Q: What does RPBE give for Mo substituting for Si at the coincidence interface of tetragonal MoSi2(110) with O-terminated α-quartz SiO2(0001) (one antisite atom per 1.59 nm², matched at 9:7 surface cells, rotated by 19°, SiO2 strained by 4.4% and 4%) (remark: the same calculation in r2SCAN missed its lab check; an idealized interface, with no sites tried inside the SiO2; the partner has distorted; the fracture surfaces are metastable; the conductor would break within itself first; the bare oxygen-rich face may have a lower form)?
A: The per-antisite change in the ideal work of separation (Rice–Wang), MoSi2 fracture surface, negative if embrittling is -0.33 eV.